Computed values

compound; space group; case; functional; remark; result
TaMo3Se8; Imm2; -1% biaxial strain in the (010) plane; PBE+D3(BJ); -; "energy relative to the unstrained cell 2.895 meV/atom; mean in-plane stress, positive in tension -2.214 GPa"
Ruddlesden–Popper Li2La2Ti3O10; -; -; PET-OMat-S+D3(BJ) (machine-learned potential); -; volume 11 Å³ per atom
rock-salt HfC; Fm-3m; +1.5% uniaxial strain along [001]; AM05; "doubtful: the differences between the cells may be largely numerical noise or rounding; without LO-TO splitting"; highest zone-center phonon 471 cm⁻¹
GaNbCGe; R3m; -; PBE; -; "density 5.899 g/cm³; mean distance to the nearest neighbour 2.162 Å; lattice constant a 3.362 Å; lattice constant c 21.33 Å; mean distance from the Nb site to its 3 nearest neighbours 2.089 Å"
MnIrSi; Pnma; -; PBEsol; -; volume 14 Å³ per atom
Zn4PtSeTe4; P4mm; -; MS2; doubtful; density of states within about 0.2 eV of the Fermi level 0.359 states/eV per atom
Ga2SbBr; Cm; -; HSE06@PBE; -; theoretical band gap 1.0 eV
W2RuFe3; Ama2; -; MACE-MPA-0 (machine-learned potential); -; bulk modulus 280 GPa